DFT results

compound; space group; theory; volume per atom [Å³ per atom]
Ti2CN; R-3m; RPBE; 10
Ga2AlN3; I-4m2; PET-OMAD-S+D3(BJ) (machine-learned potential); 11